Crystal; System; Theory; Remark; Result
interstitial H in amorphous In-Si-Zn oxide (In:Si:Zn = 3:1:2); 145-atom sample no. 1; HISS; "a learned potential made the glass; not checked against measurements"; "charge transition level ε(+1/-1) below the CBM using the lowest-energy site of each charge state (-1 state restricted to the hydride) -0.66 eV; E_CBM − ε(+1/-1), each charge state in its own ground-state site -0.45 eV"
Ti on Hf's site near the interface of monoclinic HfO2(001) on amorphous SiO2; 0.8 Å into the monoclinic HfO₂ layer from interface 2, 7-fold coordinated by O; hybrid DFT (HSE06); "one site in one model; this method missed its lab check"; a_iso (47Ti, atom with the most spin, q = -1) 39.7 MHz
surface reaction CH₃OH* → CH₃O* + H* over Ru(0001) at a chd coverage of 1.9 per nm²; 1.59 nm² cell, chd: 1,3-cyclohexadiene; r2SCAN+rVV10//rev-vdW-DF2; not checked against measurements; energy change of the surface reaction, each species adsorbed on its own -0.77 eV
GaN(101̄0) slab whose top Ga atoms each carry one F and whose top N atoms each carry one H; recoil ejection of H from the surface, 5.469 eV H recoil perpendicular to and away from the surface, site 0.65 Å below the outermost atom, 1 H–N surface bond, cell area 0.99 nm², 0 K, one run; r2SCAN molecular dynamics; -; "H kinetic energy perpendicular to the surface at 1.79 fs 3.43 eV; H kinetic energy perpendicular to the surface at 4.33 fs 1.35 eV; H kinetic energy perpendicular to the surface at 8.36 fs 0.57 eV; H kinetic energy perpendicular to the surface at 14.17 fs 0.31 eV; H kinetic energy perpendicular to the surface at 21.49 fs 0.22 eV"